Simulation summary

Q: What does r2SCAN+rVV10 give for CuCd2InSe4 (Cm) (biaxial ε_∥ = -1%, (010) plane)?
A: The E(ε) − E(0) is 1.273 meV atom⁻¹ and the mean in-plane stress σ_∥ (positive = tensile) is -0.773 GPa.

Task: estimate the PET-OMAD-S (machine-learned potential) result for Ba2LaTaO6 (C2/m) (biaxial ε_∥ = -2%, (001) plane).
Answer: E(ε) − E(0) 5.215 meV atom⁻¹ and mean in-plane stress σ_∥ (positive = tensile) -2.741 GPa

Task: estimate the PBEsol result for ordered Ga0.25Al0.75N (P3m1) (+1.5% uniaxial deformation along [0001], cell otherwise fixed).
Answer: E(ε) − E(0) 2.566 meV atom⁻¹ and uniaxial tensile stress (negative in compression) 5.523 GPa

Task: estimate the PBEsol result for Al2Se5 (I4/m) (-2% uniaxial strain along [100]).
Answer: E(ε) − E(0) 1.750 meV atom⁻¹ and uniaxial tensile stress (negative in compression) -1.221 GPa

Q: What does r2SCAN+D4 give for chalcopyrite CGSe (I-42d) (+1% (100) biaxial strain, out-of-plane dimension fixed)?
A: The E(ε) − E(0) is 2.088 meV atom⁻¹ and the mean in-plane stress σ_∥ (positive = tensile) is 1.516 GPa.

Q: What does GFN1-xTB (tight binding) give for GeSi5 (Imm2) (-2.25% uniaxial deformation along [010], cell otherwise fixed)?
A: The E(ε) − E(0) is 5.482 meV atom⁻¹ and the uniaxial tensile stress (negative in compression) is -3.567 GPa.

Task: estimate the Stillinger-Weber (force field) result for Cd4Hg2S3TeSe2 (Cm) (-3.6% biaxial strain in the (001) plane).
Answer: E(ε) − E(0) 25.72 meV atom⁻¹ and mean in-plane stress σ_∥ (positive = tensile) -4.417 GPa

Task: estimate the PET-OMAD-S+D3(BJ) (machine-learned potential) result for Al3PAs2 (P63mc) (-2% strain applied along the [1-100] axis).
Answer: E(ε) − E(0) 2.676 meV atom⁻¹ and uniaxial tensile stress (negative in compression) -2.006 GPa